compound  symmetry  functional  remark  energy to give off solid Zn [eV per Zn atom]
Zn2Si2AsP3  C2, #5  r²SCAN+rVV10  the crystal is unstable  0.70
Rh3AuZn4  Pmmm, #47  r2SCAN  the crystal is unstable  0.68